Computed values

Compound, Symmetry, Case, experiment, Functional, Remark, Result
ZrIr2Zn, "Fm-3m, cubic", -, -, r2SCAN+SOC, -, formation energy per atom -0.71 eV/atom
Ta2W3Mo2, "C2/m, monoclinic", "neutral N interstitial, 28-atom cell, from the pure elements", -, HSE, doubtful: it includes the strain energy of another functional's geometry, formation energy -0.53 eV
Cu4Ge2SeS5, "P1, triclinic", -, -, GGA-PBEsol, -, formation energy per atom -0.34 eV/atom
Sr2Ta2O7, "C2/m, monoclinic", "S substituting for O (3-fold site), 1 in 21", undoped Sr2Ta2O7 (Cmcm): band gap 4.6 eV (powder), HSE, -, calculated largest energy gap near the Fermi level 4.931 eV; calculated energy of the lowest unoccupied state relative to the highest occupied state 4.931 eV
CdI2-type VBr2, "P-3m1, trigonal", "2D sheet, 2 layers", -, MS0, not the ground state, valence band maximum below the vacuum level 5.30 eV
FrPbBi, "Imm2, orthorhombic", "(010) surface plane, 14.3 Å film", -, HSE, -, calculated minimum direct band gap 1.101 eV
Sb6Se2Te7, "Cm, monoclinic", -, -, r2SCAN+D3(BJ), doubtful: the gap is so narrow that the bands may be inverted, hole effective mass (harmonic mean over directions) 0.115 m_e
Sr3Pd2Al9, "Immm, orthorhombic", "Sn substituting for Al (4-fold site), 3.7% Sn", -, r²SCAN, "doubtful: the cells may differ in a second way, such as a distortion that only some of them made, so their differences needn't come from the stated change", density of electronic states g(E) within roughly 0.4 eV on either side of the Fermi level 0.350 states/eV per atom
Sc5Ag4Tl, "P4/mmm, tetragonal", -, -, vdW-DF2, -, density of electronic states g(E) within roughly 0.4 eV on either side of the Fermi level 1.181 states/eV per atom
BaCaCdPAs, "Cmc21, orthorhombic", "(100) surface plane, 8.7 Å film", -, GGA-PBEsol, -, calculated minimum direct band gap 0.829 eV
LiSr3TaO6, "R-3c, rhombohedral", "neutral vacancy on the Li sublattice, 44-atom cell", -, r²SCAN, -, average outward movement of the atoms coordinating the defect site 0.104 Å; greatest distance moved by any host atom 0.159 Å
Ba3Fe2O5Te, "P4/mmm, tetragonal", "N substituting for O (site 2 of 2), 1 in 15", -, HSE, not the ground state, cell spin magnetic moment 29.66 μ_B; max. atomic spin moment ms 4.049 μ_B